Calculated properties

[DFT (r2SCAN)] Mn3Co20B6 [Fm-3m]: minimum site-exchange energy of two unlike atoms = 0.04 eV
[DFT (r2SCAN)] Cu6ZrSi2 [P4/mmm]: ΔH_f = -0.26 eV atom⁻¹
[DFT (r2SCAN)] TiIrO4 [Cmmm]: particle elongation (Gibbs–Wulff construction) = 1.14, flatness of the equilibrium crystal shape = 1.42, area fraction of the dominant facet family in the Wulff shape = 35 %, average surface energy of the equilibrium crystal shape = 1.39 J/m², energy of formation for a particle 5 nanometres in size = -1.942 eV atom⁻¹, sphericity Ψ of the equilibrium particle shape = 0.89
[the study of doping limits (r2SCAN+rVV10, against HSE06's band edges)] VO(AsO4) (vanadyl arsenate) [P2_1/c]: n-type doping limit below the CBM = -0.55 eV, p-type Fermi-level pinning energy above the valence-band maximum = 1.68 eV